1. Ca2Co2Ni15 (R-3m): r2SCAN electric field gradient (EFG) V$_{zz}$ at calcium nuclei 1.59 ×10²¹ V/m², asymmetry parameter η of the Ca EFG tensor 0.00, magnitude of C$_Q$(Ca) 1.57 MHz, highest NQR transition frequency for Ca 0.336 MHz, electric field gradient (EFG) V$_{zz}$ at cobalt nuclei 4.39 ×10²¹ V/m², asymmetry parameter η of the Co EFG tensor 0.00
2. Al$_2$Ge$_2$O$_7$ (No. 14): r2SCAN average atomic basin volume of aluminum from Bader analysis 3.5 Å³, average atomic basin volume of germanium from Bader analysis 7.2 Å³, average atomic basin volume of oxygen from Bader analysis 14.8 Å³
3. C14H14B2CuN2O8S4 (P-1): r2SCAN+rVV10 d$_{NN}$(C–S) 1.71 Å, d$_{NN}$(Cu–S) 2.27 Å
4. RbHgPuTe$_3$ (No. 11): r2SCAN+rVV10 mean atoms-in-molecules (AIM) charge on Rb 0.80 e, mean atoms-in-molecules (AIM) charge on Hg 0.07 e, mean atoms-in-molecules (AIM) charge on Pu 1.61 e, mean atoms-in-molecules (AIM) charge on Te -0.83 e
5. NiAmAtO$_6$ (No. 149): r2SCAN+U formation energy from the elements -1.4 eV per atom
6. MnNi$_2$Cu (No. 123): r2SCAN intraband plasma frequency 5.61 eV, RMS Fermi velocity 4.17 ×10⁵ m/s, resistivity–mean free path product (ρλ) 9.83 ×10⁻¹⁶ Ω m², smallest intraband plasma frequency 5.41 eV, Drude plasma energy (maximum over directions) 5.71 eV, ρλ product along the best axis 9.11 ×10⁻¹⁶ Ω m²
7. KTlZnCl$_6$ (No. 149): r2SCAN+rVV10 density-of-states mass of conduction electrons 0.94 m0, conduction band effective density of states N$_c$ at 300 K 2.3e+19 cm⁻³, splitting between the lowest and second-lowest conduction bands 2.67 eV, effective hole mass 5.1 m0, density-of-states mass m$_d$* for holes 17 m0, N$_v$ at 300 K 1.8e+21 cm⁻³
8. CuMgF$_4$ (No. 140): r2SCAN calculated bandgap energy 2.1 eV
9. MgCd$_2$TeO$_6$ (No. 14): r2SCAN formation energy from the elements -1.7 eV per atom
10. CHN$_5$O$_3$ (No. 9): r2SCAN+rVV10 shifted to the HSE06 gap refractive index n$_c$ at 589 nm 1.63, index of refraction along b at a wavelength of 589 nm 1.80, refractive index at 589 nm normal to the bc plane 1.95
11. RbTl$_2$In$_3$Br$_6$ (No. 12): r2SCAN+rVV10 formation energy from the elements -1.0 eV per atom
12. Zn$_2$SnS$_4$ (No. 111): r2SCAN + spin-orbit coupling depth of the split-off band below the valence-band maximum 0.066 eV, hole-band spin splitting 0.00 meV, spin-splitting coefficient α$_{VB}$ 0.05 eV Å, SOC-induced conduction-band spin splitting 0.00 meV
13. CaMg$_2$Cu$_2$Sn$_2$ (No. 166): r2SCAN volume per atom 21 Å³/atom
14. TlSnAsTe$_3$ (No. 11): r2SCAN+rVV10 formation energy from the elements -0.2 eV per atom
15. Sc$_3$In$_5$ (No. 65): r2SCAN rigidity modulus 37.5 GPa, tensile modulus 95.5 GPa, lateral contraction ratio ν 0.27, density 6.54 g/cm^3, bulk modulus of elasticity 69.7 GPa, elastic anisotropy (universal index) 0.09
16. RbRaAsS$_4$ (No. 11): r2SCAN+rVV10 electric field gradient (EFG) V$_{zz}$ at rubidium nuclei -2.67 ×10²¹ V/m², asymmetry parameter η of the Rb EFG tensor 0.53, magnitude of C$_Q$(Rb) 8.63 MHz, highest NQR transition frequency for Rb 4.52 MHz, electric field gradient (EFG) V$_{zz}$ at radium nuclei -14.5 ×10²¹ V/m², asymmetry parameter η of the Ra EFG tensor 0.11
17. Hf$_6$Co$_{16}$Si$_7$ (No. 225): r2SCAN rigidity modulus 128 GPa, tensile modulus 319 GPa, lateral contraction ratio ν 0.24, density 10.2 g/cm^3, bulk modulus of elasticity 207 GPa, elastic anisotropy (universal index) 0.02
18. Cu$_2$HgSiSe$_3$S (No. 8): r2SCAN centroid of the occupied Se 4p PDOS (E$_{VBM}$ = 0) -3.71 eV, number of electrons in occupied 3p states per S atom 4.8, centroid of the occupied S 3p PDOS (E$_{VBM}$ = 0) -4.30 eV
19. Rb2HgZr3O8 (R3m): r2SCAN volume per atom 18 Å³/atom
20. YNiRuSi2 (I-4m2): r2SCAN optical reflectivity R at 450 nm 39 %, optical reflectivity R at 550 nm 48 %, optical reflectivity R at 633 nm 59 %, optical reflectivity R at 650 nm 58 %
21. MoMnGa (I4mm): r2SCAN number of electrons in occupied 4p states per Ga atom 2.4, Ga 4p-band center vs. E$_F$ (occupied states) -3.61 eV
22. SrCuAlS$_3$ (No. 11): r2SCAN elastic constant C$_{46}$ 1.7 GPa
23. pyrochlore Mn$_2$Sb$_2$O$_7$: HSE06 max abs(m) in Mn atomic spheres 4.33 μ_B
24. La$_4$IrCu (No. 11): r2SCAN width of the photon-energy range with hyperbolic dispersion 0.00 eV, mean ε2 over 800–2500 nm (interband only, no Drude term) 47